Task: estimate the HISS result for the (10-10) surface of Y3IrPd2Al3 (P-62m) (6.0 Å film).
Answer: mean density of states in a window of roughly ±0.2 eV centred on E_F 0.416 states/eV per atom

Q: What does HSE06 give for Hf₂N(001) surface (Pnnm) (slab thickness = 6.4 Å)?
A: The mean density of states in a window of roughly ±0.2 eV centred on E_F is 0.557 states/eV per atom.

Task: estimate the LDA result for a film with its surfaces parallel to the (001) planes of HfGe (film thickness ~10 Å).
Answer: mean density of states in a window of roughly ±0.2 eV centred on E_F 0.345 states/eV per atom

Q: What does PBEsol give for Pd₃Ni₇(100) surface (C2/m) (slab thickness = 19.1 Å)?
A: The mean density of states in a window of roughly ±0.2 eV centred on E_F is 1.681 states/eV per atom, the spin polarization ratio near the Fermi energy is -78.61 % and the maximum local spin moment is 0.848 μ_B.

Q: What does v2-sregTM give for Ba2IrO6 (Fm-3m)?
A: The mean density of states in a window of roughly ±0.2 eV centred on E_F is 0.624 states/eV per atom.

Q: What does HSEsol give for AgZn₄(110) surface (C2/m) (slab thickness = 10.5 Å)?
A: The mean density of states in a window of roughly ±0.2 eV centred on E_F is 0.247 states/eV per atom.

Task: estimate the HSEsol result for Sc₂MnRh₃(010) surface (Cmmm) (slab thickness = 6.6 Å).
Answer: mean density of states in a window of roughly ±0.2 eV centred on E_F 0.376 states/eV per atom, spin polarization ratio near the Fermi energy -2.88 % and maximum local spin moment 4.129 μ_B

Q: What does MS0 give for SrRh₂Bi₂(010) surface (P2₁/m) (slab thickness = 4.7 Å)?
A: The mean density of states in a window of roughly ±0.2 eV centred on E_F is 0.550 states/eV per atom.

Q: What does HISS give for a film with its surfaces parallel to the (101) planes of Ag₆Al (film thickness ~9 Å, {771}-oriented with respect to the parent cubic axes, Zn in place of the outermost Ag)?
A: The mean density of states in a window of roughly ±0.2 eV centred on E_F is 0.259 states/eV per atom.

Q: What does HSE06 give for Hf₃Co₂Cu (P4/mmm)?
A: The mean density of states in a window of roughly ±0.2 eV centred on E_F is 0.626 states/eV per atom.

Q: What does r²SCAN give for the (10-10) surface of Y3PtZn3Si2 (P-62m) (11.7 Å film)?
A: The mean density of states in a window of roughly ±0.2 eV centred on E_F is 0.418 states/eV per atom.

Task: estimate the HISS result for La₂YRhPd₂Sn₃ (Amm2).
Answer: mean density of states in a window of roughly ±0.2 eV centred on E_F 0.303 states/eV per atom

Task: estimate the r²SCAN+rVV10 result for Co₂GaGe₂(0001) surface (P3̄m1) (slab thickness = 9.4 Å).
Answer: mean density of states in a window of roughly ±0.2 eV centred on E_F 0.532 states/eV per atom

Q: What does PBEsol give for a (001) film of MnBiSe2Br (about 13 Å thick, with In for the outermost Bi)?
A: The mean density of states in a window of roughly ±0.2 eV centred on E_F is 0.259 states/eV per atom, the spin polarization ratio near the Fermi energy is 99.85 % and the maximum local spin moment is 4.097 μ_B.

Q: What does PBEsol give for CaCo₂Si₂(100) surface (I4/mmm) (slab thickness = 9.6 Å)?
A: The mean density of states in a window of roughly ±0.2 eV centred on E_F is 0.665 states/eV per atom.

Task: estimate the HISS result for IrSi(010) surface (P2₁/c) (slab thickness = 6.8 Å).
Answer: mean density of states in a window of roughly ±0.2 eV centred on E_F 0.195 states/eV per atom

Task: estimate the r²SCAN result for the (100) surface of MoAlSb (I4mm) (3.4 Å film).
Answer: mean density of states in a window of roughly ±0.2 eV centred on E_F 0.676 states/eV per atom

Task: estimate the r²SCAN result for the (100) surface of Co3Pt4Ni (I4/mmm) (9.4 Å film).
Answer: mean density of states in a window of roughly ±0.2 eV centred on E_F 0.792 states/eV per atom, spin polarization ratio near the Fermi energy -55.19 % and maximum local spin moment 2.264 μ_B

Task: estimate the PBEsol result for the (110) surface of HfZr2Cu (P4/mmm) (8.9 Å film).
Answer: mean density of states in a window of roughly ±0.2 eV centred on E_F 1.297 states/eV per atom

Task: estimate the optB86b-vdW result for MgMnGe(100) surface (P4/nmm) (slab thickness = 9.6 Å).
Answer: mean density of states in a window of roughly ±0.2 eV centred on E_F 0.695 states/eV per atom, spin polarization ratio near the Fermi energy -12.38 % and maximum local spin moment 2.718 μ_B

Q: What does r²SCAN give for FePt₃Ga (C2/c)?
A: The mean density of states in a window of roughly ±0.2 eV centred on E_F is 0.410 states/eV per atom, the spin polarization ratio near the Fermi energy is -24.78 % and the maximum local spin moment is 3.410 μ_B.

Task: estimate the HSE06 result for NiCu₂Sn₄(001) surface (C2/m) (slab thickness = 15.4 Å).
Answer: mean density of states in a window of roughly ±0.2 eV centred on E_F 0.313 states/eV per atom

Task: estimate the PBEsol result for Pt₄Ag(110) surface (C2/m) (slab thickness = 7.8 Å).
Answer: mean density of states in a window of roughly ±0.2 eV centred on E_F 1.568 states/eV per atom

Task: estimate the PBEsol result for Au₂SnBi(100) surface (Pmmn) (slab thickness = 8.8 Å) (remark: doubtful).
Answer: mean density of states in a window of roughly ±0.2 eV centred on E_F 0.459 states/eV per atom